| crystal | symmetry | case | method | atomic volume [Å³ per atom] |
|---|---|---|---|---|
| PtCu | P3m1, no. 156 | +2.25% (0001) biaxial strain | MEAM (force field) | 14.0 |